formula & symmetry & system & method & volume [Å³/atom] \\
\hline
Li$_3$Ti$_4$Cr$_2$O$_{13}$ & C2/m & - & PBE+U & 11.8 \\
SnSi$_3$Ge$_4$ & Pm & - & PET-MAD-S 1.6 (machine-learned potential) & 23.2 \\
CuSbF$_4$ & Cmmm & under 12 GPa pressure & SevenNet-l3i5 (machine-learned potential) & 13.2 \\
Ge5Si3 & P3m1 & at 2 GPa & GFN1-xTB (tight binding) & 22.8 \\